Computed values

1. BaY<sub>2</sub>O<sub>4</sub> (space group Fd-3m), 300 K: DFT-r2SCAN cutoff frequency for 50% of the phonon heat transport in 100 nm grains 72 cm⁻¹, cutoff frequency for 90% of the phonon heat transport in 100 nm grains 173 cm⁻¹
2. ZrSeS (space group P3m1): HSE06 with spin–orbit coupling n<sub>i</sub>(600 K) 1.1e+15 cm⁻³, n<sub>i</sub>(900 K) 1.1e+17 cm⁻³
3. LaSc<sub>3</sub>S<sub>6</sub> (space group P2<sub>1</sub>/m), 300 K: DFT-r2SCAN lattice component of thermal conductivity (κ<sub>l</sub>) 3.0 W/(m K), phonon thermal conductivity of the isotopically pure crystal 3.0 W/(m K), κ<sub>lat</sub> (grain size 100 nm) 2.3 W/(m K), lattice heat diffusivity 1.7 mm²/s, constant-volume heat capacity 1.78 MJ/(m³ K), heat-capacity-weighted anharmonic linewidth (% of frequency) 1.6
4. svyatoslavite (CaAl<sub>2</sub>Si<sub>2</sub>O<sub>8</sub>), p-type conduction: r2SCAN with spin–orbit coupling (remark: The holes are so heavy that they may hop rather than move in bands, which the calculation assumes) maximum power factor divided by relaxation time at 300 K 6.3 ×10¹⁰ W/(m K² s), maximum power factor divided by relaxation time at 600 K 8.3 ×10¹⁰ W/(m K² s), maximum power factor divided by relaxation time at 900 K 9.3 ×10¹⁰ W/(m K² s)
5. TiGeVO<sub>6</sub> (space group P4<sub>2</sub>nm): DFT-HSE06 ε<sub>inf</sub> 5.71, RI 2.39, birefringence Δn 0.129, R (below E<sub>g</sub>) 0.168, electronic dipole polarizability 13.0 Å³ per formula unit
6. Ba<sub>3</sub>AsN (space group C2/m), p-type conduction: HSE06 with spin–orbit coupling thermoelectric power (TEP) at 300 K with doping of 1e+18 per cubic centimetre 359 μV/K, thermoelectric power (TEP) at 300 K with doping of 1e+19 per cubic centimetre 176 μV/K, thermoelectric power (TEP) at 300 K with doping of 1e+20 per cubic centimetre 61 μV/K, thermoelectric power (TEP) at 300 K with doping of 1e+21 per cubic centimetre 53 μV/K
7. Ba<sub>3</sub>Y<sub>2</sub>F<sub>12</sub> (space group P4/mbm): DFT-r2SCAN specific heat at constant volume at 298 K 0.463 J/g·K
8. SrIrTeO<sub>6</sub> (space group P-31c): DFT-r2SCAN per-axis rms displacement of Sr atoms from equilibrium at 0 K 0.041 angstrom, per-axis rms displacement of Ir atoms from equilibrium at 0 K 0.027 angstrom, per-axis rms displacement of Te atoms from equilibrium at 0 K 0.030 angstrom, per-axis rms displacement of O atoms from equilibrium at 0 K 0.056 angstrom
9. Ca<sub>2</sub>ZrIr<sub>3</sub> (space group P6<sub>3</sub>/mmc): DFT-r2SCAN electron-phonon resistivity at 300 K 98 μΩ cm
10. RbCO2N5 (space group Cc): DFT-r2SCAN specific heat at constant volume at 298 K 0.631 J/g·K
11. HfSnO<sub>4</sub> (space group I-4m2): DFT-r2SCAN (remark: without LO-TO splitting) top zone-centre optical mode 721 cm⁻¹
12. Ac<sub>2</sub>SiI<sub>2</sub> (space group R-3m), 300 K: r2SCAN+rVV10 phonon thermal conductivity in the a direction inside one 100 nm grain 2.7 W/(m K), lattice thermal conductivity along the b axis within a single 100 nm grain 2.7 W/(m K), intragranular κ<sub>lat</sub> along the c axis (grain size 100 nm) 0.43 W/(m K)